Computed values

compound & symmetry & theory & result \\
\hline
tetragonal Y$_2$Co$_3$CuGe$_4$ & P-4m2 & r2SCAN meta-GGA & V$_{zz}$(Y) 2.99 ×10²¹ V/m²; (V$_{xx}$ − V$_{yy}$)/V$_{zz}$ at the Y site 0.40; V$_{zz}$(Cu) 0.69 ×10²¹ V/m²; (V$_{xx}$ − V$_{yy}$)/V$_{zz}$ at the Cu site 0.00; magnitude of the Cu quadrupole coupling constant 3.65 MHz; max. NQR freq. (Cu) 1.83 MHz \\
rhombohedral SrPdCuGa & R3m & r2SCAN meta-GGA & V$_{zz}$(Sr) -8.00 ×10²¹ V/m²; (V$_{xx}$ − V$_{yy}$)/V$_{zz}$ at the Sr site 0.00; magnitude of the Sr quadrupole coupling constant 59.0 MHz; max. NQR freq. (Sr) 9.83 MHz; V$_{zz}$(Pd) 10.3 ×10²¹ V/m²; (V$_{xx}$ − V$_{yy}$)/V$_{zz}$ at the Pd site 0.00 \\